compound	space group	method	result
triclinic TlH₂I₄	P1, #1	r2SCAN+rVV10	mean Bader charge (Tl) 0.69 e; mean Bader charge (H) -0.03 e; mean Bader charge (I) -0.16 e
tetragonal La₂Rh₃AgSb₄	P4̄m2, #115	r2SCAN meta-GGA	mean Bader charge (La) 1.59 e; mean Bader charge (Rh) -0.86 e; mean Bader charge (Ag) -0.26 e; mean Bader charge (Sb) -0.08 e
HfFe3P2	C2/m	r2SCAN meta-GGA	mean Bader charge (Hf) 1.76 e; mean Bader charge (Fe) 0.14 e; mean Bader charge (P) -1.10 e
KPaVO5	C2/c	r2SCAN meta-GGA	mean Bader charge (K) 0.86 e; mean Bader charge (Pa) 2.99 e; mean Bader charge (V) 2.12 e; mean Bader charge (O) -1.20 e
tetragonal ScPd₆Sn	P4/mmm, #123	r2SCAN meta-GGA	mean Bader charge (Sc) 1.67 e; mean Bader charge (Pd) -0.43 e; mean Bader charge (Sn) 0.88 e
rhombohedral Cs₃NaU₃Se₈	R3̄m, #166	r2SCAN+rVV10	mean Bader charge (Cs) 0.80 e; mean Bader charge (Na) 0.85 e; mean Bader charge (U) 1.98 e; mean Bader charge (Se) -1.15 e
trigonal Zr₂NiAu₃Al₂	P3m1, #156	r2SCAN meta-GGA	mean Bader charge (Zr) 1.75 e; mean Bader charge (Ni) -1.13 e; mean Bader charge (Au) -1.84 e; mean Bader charge (Al) 1.57 e
trigonal CaScAu₂Ga₂	P3̄m1, #164	r2SCAN meta-GGA	mean Bader charge (Ca) 1.45 e; mean Bader charge (Sc) 1.61 e; mean Bader charge (Au) -1.50 e; mean Bader charge (Ga) -0.03 e